Computed values

compound	system	theory	remark	result
interstitial oxygen near the interface between amorphous HfO2 and the underlying amorphous InGaZn4O7	1.2 Å inside a-HfO2 from interface 1, coordinated by 2 O (q = +2) or by 2 Hf and 1 Zn (q = -2)	HISS	one site in one model; includes a wider rearrangement of the stack; the defect moves or rebonds away from this site; the same calculation in HSE06 missed its lab check	effective correlation energy U_eff at charge state -1 -0.67 eV
interface between SiO2 and Si(001) in model 2	Si dangling bond (backed by three Si, a centre of the Pb family) near the interface, z = 1.3 Å into Si, with z = 0 at interface 2	HISS	one site in one model; the same calculation in HSE06 failed its lab check	effective correlation energy U_eff at charge state 0 1.15 eV
interstitial oxygen in amorphous indium gallium zinc oxide (In:Ga:Zn = 3:1:1)	at a site where it rests at charge 0 as a peroxide ion, with O bonded to Ga at 1.95 Å, Zn at 2.14 Å, In at 2.30 Å, and O bonded to Zn at 2.09 Å, In at 2.26 Å, In at 2.43 Å	HSE06	a learned potential made the glass; not checked against measurements, and a related check on crystals missed; a single hole may be bound too weakly; one site in one model; includes a lasting rearrangement of the glass	effective Hubbard correlation energy U of the defect -0.79 eV
N_O in amorphous In-Ga-Zn-O (In:Ga:Zn = 2:1:2)	oxygen position formerly bound to one gallium (1.90 Å) and three zinc atoms (2.05, 2.05, 2.05 Å)	HSE06	a learned potential made the glass; not checked against measurements, and a related check on crystals missed; a single hole may be bound too weakly; one site in one model	effective Hubbard correlation energy U of the defect -1.04 eV
amorphous indium zinc oxide (In:Zn = 2:1 in atomic ratio) with interstitial oxygen	at a site where it rests at charge 0 as a peroxide ion, with O bonded to In at 2.22 Å, In at 2.25 Å, and O bonded to In at 2.22 Å, In at 2.31 Å, Zn at 2.40 Å	DD-PBE0	a learned potential made the glass; not checked against measurements, and a related check on crystals missed; a single hole may be bound too weakly; one site in one model	effective Hubbard correlation energy U of the defect -0.82 eV
twofold-coordinated N with a dangling bond (bonded to two Si) near the Si3N4/Si(001) interface	0.1 Å from interface 2 on the amorphous Si3N4 side	r²SCAN	one site in one model; the same calculation in HSE06 missed its lab check	effective correlation energy U_eff at charge state 0 1.54 eV
a-ZrO2/a-Al2O3 interface with a nearby oxygen vacancy	4.2 Å from interface 2 in a-Al2O3, coordinated by 3 Al	HISS	one site in one model; includes a wider rearrangement of the stack; a lower structure may be missing; the same calculation in HSE06 missed its lab check	effective correlation energy U_eff at charge state +1 -1.93 eV
O vacancy near the interface of amorphous HfO2 on single-layer WS2	5.2 Å from interface 1 in a-HfO2, coordinated by 4 Hf	TASK	one site in one model; includes a wider rearrangement of the stack; not converged with the cell's size; a lower structure may be missing; the same calculation in HSE06 missed its lab check	effective correlation energy U_eff at charge state +1 -2.13 eV